1. Mg3CrN4 (Pmn21), holes: HSE06 + spin-orbit coupling (PF/τ)_max (300 K) 17 ×10¹⁰ W/(m K² s), (PF/τ)_max (600 K) 32 ×10¹⁰ W/(m K² s), (PF/τ)_max (900 K) 39 ×10¹⁰ W/(m K² s)
2. Sn2Bi2Te5 (P-3m1, trigonal): HSE06 + spin-orbit coupling intrinsic σ/τ along the a axis at 300 K 2.6 ×10¹⁸ per Ω m s, intrinsic σ/τ along the a axis at 600 K 7.4 ×10¹⁸ per Ω m s, intrinsic σ/τ along the a axis at 900 K 12 ×10¹⁸ per Ω m s, c-axis electrical conductivity per relaxation time σ/τ of the undoped material at 300 K 1.0 ×10¹⁸ per Ω m s, c-axis electrical conductivity per relaxation time σ/τ of the undoped material at 600 K 2.9 ×10¹⁸ per Ω m s, c-axis electrical conductivity per relaxation time σ/τ of the undoped material at 900 K 4.7 ×10¹⁸ per Ω m s